We ran r2SCAN+rVV10 with PBEsol's Born charges and ε∞ on (Sc, F) co-substituted perovskite BaTiO$_{3}$ (1 Sc on Ti sites and 1 F on O sites per 8 formula units) (single-domain Cm phase, lowest-energy configuration sampled, clamped at its stress-free lattice, 0 K, pseudocubic axes ordered a ≤ b ≤ c) (remark: this method missed its lab check; the cell is polar, so this may be a frozen ferroelectric's response) and found that its mean static relative permittivity is 43.3, its a-axis static dielectric constant is 50.6, its static permittivity in the b direction is 50.6 and its zero-frequency relative permittivity for E ∥ c is 28.7.
We ran r2SCAN+rVV10 with PBEsol's Born charges and ε∞ on CaO in the rock-salt structure with Mg occupying 1 of the 16 Ca sites in the cell (stress-free, space group Im-3m, pseudocubic axes a ≤ b ≤ c, single domain at 0 K and fixed strain) (remark: this method missed its lab check) and found that its mean static relative permittivity is 15.9, its a-axis static dielectric constant is 15.9, its static permittivity in the b direction is 15.9 and its zero-frequency relative permittivity for E ∥ c is 15.9.
When monoclinic (P21/c) ZrO$_{2}$ where Y occupies 6.25% of the cation sites and Cl occupies 3.12% of the anion sites (unstressed, disorder represented by a single Zr$_{30}$Y$_{2}$O$_{62}$Cl$_{2}$ quasirandom cell) is calculated with r2SCAN+rVV10, the mean static dielectric constant at fixed strain is 20.2, the minimum principal static dielectric constant (clamped, constant strain) is 17.0, the intermediate principal clamped static permittivity ε^S is 21.3 and the highest principal component of the static clamped-strain permittivity is 22.4.
When perovskite BaZrO3 with 1 Ga for Zr and 1 Ta for Zr in 8 formula units (lowest arrangement found, stress-free, space group P4/m, pseudocubic axes a ≤ b ≤ c, single domain at 0 K and fixed strain) is calculated with GGA-PBEsol (remark: the same calculation in r2SCAN+rVV10 missed its lab check), the mean static relative permittivity is 52.4, the a-axis static dielectric constant is 51.3, the static permittivity in the b direction is 51.3 and the zero-frequency relative permittivity for E ∥ c is 54.8.
When monoclinic (P21/c) ZrO$_{2}$ where Al occupies 6.25% of the cation sites and H occupies 3.12% of the anion sites (unstressed, disorder represented by a single Zr$_{30}$Al$_{2}$O$_{62}$H$_{2}$ quasirandom cell) is calculated with GGA-PBEsol, the mean static dielectric constant at fixed strain is 19.9, the minimum principal static dielectric constant (clamped, constant strain) is 16.6, the intermediate principal clamped static permittivity ε^S is 20.5 and the highest principal component of the static clamped-strain permittivity is 22.7.
When Y/P co-substituted Pca2₁ HfO$_{2}$ (Y on 3.12% of cation sites, P on 3.12% of cation sites) (unstressed, disorder represented by a single Hf$_{30}$YPO$_{64}$ quasirandom cell) is calculated with HSE06 hybrid DFT, the mean static dielectric constant at fixed strain is 21.5, the static k value along the long a-axis at fixed strain is 18.5, the static dielectric constant along b at fixed strain is 22.6 and the ε$_{c}$ at fixed strain (static, polar axis) is 23.4.
When Sc/H co-substituted polar orthorhombic Hf$_{0.5}$Zr$_{0.5}$O$_{2}$, Sc at 3.12% of the cation sublattice and H at 1.56% of the anion sublattice (unstressed, disorder represented by a single Zr$_{16}$Hf$_{15}$ScO$_{63}$H quasirandom cell) is calculated with HSE06 hybrid DFT, the mean static dielectric constant at fixed strain is 22.5, the static k value along the long a-axis at fixed strain is 19.5, the static dielectric constant along b at fixed strain is 24.1 and the ε$_{c}$ at fixed strain (static, polar axis) is 23.8.
When a (111) superlattice of perovskite SrTiO3 and BaZrO3 (1 and 1 cation planes in turn, stress-free, space group I-4, pseudocubic axes a ≤ b ≤ c, single domain at 0 K and fixed strain) is calculated with r2SCAN+rVV10 with PBEsol's Born charges and ε∞ (remark: this method missed its lab check; a very soft mode makes the permittivity uncertain normal to the layers; its symmetry isn't settled; omits the quantum motion that keeps real SrTiO3 non-polar), the mean static relative permittivity is 132, the static k value (out of plane) is 132, the a-axis static dielectric constant is 156, the static permittivity in the b direction is 156 and the zero-frequency relative permittivity for E ∥ c is 82.0.
When Zn/W co-substituted Pca2₁ Hf$_{0.5}$Zr$_{0.5}$O$_{2}$ (Zn on 3.12% of cation sites, W on 3.12% of cation sites) (unstressed, disorder represented by a single Hf$_{15}$Zr$_{15}$ZnWO$_{64}$ quasirandom cell) is calculated with r2SCAN+rVV10, the mean static dielectric constant at fixed strain is 23.9, the static k value along the long a-axis at fixed strain is 20.8, the static dielectric constant along b at fixed strain is 25.7 and the ε$_{c}$ at fixed strain (static, polar axis) is 25.2.
We ran GGA-PBEsol on Mg+W co-substituted ZrO$_{2}$ with the tetragonal P42/nmc structure (cation-site fractions: 6.25% Mg, 6.25% W) (unstressed, disorder represented by a single Zr$_{28}$Mg$_{2}$W$_{2}$O$_{64}$ quasirandom cell) (remark: the same calculation in r2SCAN+rVV10 missed its lab check; the tetragonal cell is distorted, and is tetragonal only on average) and found that its mean static dielectric constant at fixed strain is 44.8, its minimum principal static dielectric constant (clamped, constant strain) is 21.3, its intermediate principal clamped static permittivity ε^S is 50.6 and its highest principal component of the static clamped-strain permittivity is 62.4.
We ran HSE06 hybrid DFT on polar orthorhombic (Pca21) Hf0.75Zr0.25O2 with Gd on 12.5% of the cation sites and compensating vacancies on 3.12% of the O sites (stress-free, one quasi-random Hf21Zr7Gd4O62 cell) and found that its mean static dielectric constant at fixed strain is 22.8, its static k value along the long a-axis at fixed strain is 19.6, its static dielectric constant along b at fixed strain is 23.1 and its ε$_{c}$ at fixed strain (static, polar axis) is 25.7.
When TiO$_{2}$ (anatase, 16 f.u.) with Ti partially replaced by 2 Y and 1 Mo (most stable configuration found, cell and ions fully relaxed, P1 symmetry, ideal anatase axes (a ≤ b), single-domain response at fixed strain, T = 0 K) is calculated with r2SCAN+rVV10 with PBEsol's Born charges and ε∞ (remark: this method missed its lab check; the cell is polar, so this may be a frozen ferroelectric's response), the mean static relative permittivity is 37.5, the a-axis static dielectric constant is 42.9, the static permittivity in the b direction is 46.7 and the zero-frequency relative permittivity for E ∥ c is 22.9.
When (Bi, F) co-doped anatase TiO$_{2}$ (1 Bi_Ti + 1 F_O in 16 f.u.) (most stable configuration found, cell and ions fully relaxed, P1 symmetry, ideal anatase axes (a ≤ b), single-domain response at fixed strain, T = 0 K) is calculated with r2SCAN+rVV10 with PBEsol's Born charges and ε∞ (remark: this method missed its lab check; functionals give different space groups; the cell is polar, so this may be a frozen ferroelectric's response), the mean static relative permittivity is 47.4, the a-axis static dielectric constant is 49.2, the static permittivity in the b direction is 64.0 and the zero-frequency relative permittivity for E ∥ c is 29.2.
We ran GGA-PBEsol on perovskite-type SrZrO$_{3}$ with 1 Zr atom and 2 O atoms removed from a cell of 8 formula units (stress-free P1 cell, most stable ordering found, pseudocubic frame with a ≤ b ≤ c, single-domain state at 0 K, strain held fixed) (remark: the same calculation in r2SCAN+rVV10 missed its lab check; the perovskite cell is partly reconstructed) and found that its mean static relative permittivity is 22.0, its a-axis static dielectric constant is 18.0, its static permittivity in the b direction is 22.6 and its zero-frequency relative permittivity for E ∥ c is 25.3.
We ran r2SCAN meta-GGA on monoclinic (P21/c) Hf0.5Zr0.5O2 with Y on 6.25% of the cation sites and P on 6.25% of the cation sites (stress-free, one quasi-random Hf14Zr14Y2P2O64 cell) and found that its mean static dielectric constant at fixed strain is 18.6, its minimum principal static dielectric constant (clamped, constant strain) is 15.7, its intermediate principal clamped static permittivity ε^S is 18.0 and its highest principal component of the static clamped-strain permittivity is 22.1.
We ran r2SCAN+rVV10 with PBEsol's Born charges and ε∞ on (Mg, La) co-substituted perovskite BaTiO$_{3}$ (1 Mg on Ti sites and 2 La on Ba sites per 8 formula units) (single-domain Cm phase, lowest-energy configuration sampled, clamped at its stress-free lattice, 0 K, pseudocubic axes ordered a ≤ b ≤ c) (remark: this method missed its lab check; functionals disagree on whether it's polar; the cell is polar, so this may be a frozen ferroelectric's response) and found that its mean static relative permittivity is 137, its a-axis static dielectric constant is 303, its static permittivity in the b direction is 54.4 and its zero-frequency relative permittivity for E ∥ c is 54.4.
When monoclinic (P21/c) HfO2 with Ho on 6.25% of the cation sites and compensating vacancies on 1.56% of the O sites (stress-free, one quasi-random Hf30Ho2O63 cell) is calculated with DFT-LDA, the mean static dielectric constant at fixed strain is 17.1, the minimum principal static dielectric constant (clamped, constant strain) is 14.3, the intermediate principal clamped static permittivity ε^S is 17.6 and the highest principal component of the static clamped-strain permittivity is 19.3.
We ran r2SCAN+rVV10 on monoclinic (P21/c) ZrO$_{2}$ where La occupies 6.25% of the cation sites and Cl occupies 3.12% of the anion sites (unstressed, disorder represented by a single Zr$_{30}$La$_{2}$O$_{62}$Cl$_{2}$ quasirandom cell) and found that its mean static dielectric constant at fixed strain is 21.1, its minimum principal static dielectric constant (clamped, constant strain) is 17.9, its intermediate principal clamped static permittivity ε^S is 22.1 and its highest principal component of the static clamped-strain permittivity is 23.3.
When (Ba, Zr) co-substituted perovskite SrTiO$_{3}$ (1 Ba on Sr sites and 1 Zr on Ti sites per 8 formula units) (one quasi-random cell, stress-free, space group R3, pseudocubic axes a ≤ b ≤ c, single domain at 0 K and fixed strain) is calculated with GGA-PBEsol (remark: the same calculation in r2SCAN+rVV10 missed its lab check; the cell is polar, so this may be a frozen ferroelectric's response; omits the quantum motion that keeps real SrTiO3 non-polar), the mean static relative permittivity is 83.6, the a-axis static dielectric constant is 83.6, the static permittivity in the b direction is 83.6 and the zero-frequency relative permittivity for E ∥ c is 83.6.
We ran r2SCAN+rVV10 on Sn-doped polar orthorhombic ZrO$_{2}$ (Pca2₁) with Sn on 6.25% of cation sites ((111) thin film under 0% biaxial strain, one quasirandom Zr$_{30}$Sn$_{2}$O$_{64}$ supercell) (remark: not checked against measurements) and found that its mean static dielectric constant at fixed strain is 24.9, its film k value (static, out-of-plane, fixed strain) is 24.4, its average high-frequency dielectric constant ε$_{∞}$ is 5.03, its static k value along the long a-axis at fixed strain is 20.8, its static dielectric constant along b at fixed strain is 26.3 and its ε$_{c}$ at fixed strain (static, polar axis) is 27.6.
When Sr-Nb co-doped m-HfO$_{2}$ (P21/c), 3.12 cat% Sr and 6.25 cat% Nb (unstressed, disorder represented by a single Hf$_{29}$Nb$_{2}$SrO$_{64}$ quasirandom cell) is calculated with HSE06 hybrid DFT, the mean static dielectric constant at fixed strain is 18.3, the minimum principal static dielectric constant (clamped, constant strain) is 15.0, the intermediate principal clamped static permittivity ε^S is 19.0 and the highest principal component of the static clamped-strain permittivity is 20.9.
When perovskite BaTiO3 with 1 La for Ba and 1 N for O in 8 formula units (lowest arrangement found, stress-free, space group Cm, pseudocubic axes a ≤ b ≤ c, single domain at 0 K and fixed strain) is calculated with r2SCAN+rVV10 with PBEsol's Born charges and ε∞ (remark: this method missed its lab check; the cell is polar, so this may be a frozen ferroelectric's response), the mean static relative permittivity is 92.5, the a-axis static dielectric constant is 117, the static permittivity in the b direction is 117 and the zero-frequency relative permittivity for E ∥ c is 42.7.
We ran DFT-LDA on tetragonal (P42/nmc) Hf0.5Zr0.5O2 with La on 3.12% of the cation sites and P on 3.12% of the cation sites (stress-free, one quasi-random Hf15Zr15LaPO64 cell) (remark: the same calculation in r2SCAN+rVV10 missed its lab check; linear only in small fields) and found that its mean static dielectric constant at fixed strain is 40.3, its minimum principal static dielectric constant (clamped, constant strain) is 25.3, its intermediate principal clamped static permittivity ε^S is 45.9 and its highest principal component of the static clamped-strain permittivity is 49.6.
When perovskite BaTiO3 with 1 Ga for Ti and 1 Ta for Ti in 8 formula units (lowest arrangement found, stress-free, space group Cm, pseudocubic axes a ≤ b ≤ c, single domain at 0 K and fixed strain) is calculated with DFT-LDA (remark: the same calculation in r2SCAN+rVV10 missed its lab check; the cell is polar, so this may be a frozen ferroelectric's response), the mean static relative permittivity is 83.7, the a-axis static dielectric constant is 96.0, the static permittivity in the b direction is 96.0 and the zero-frequency relative permittivity for E ∥ c is 59.2.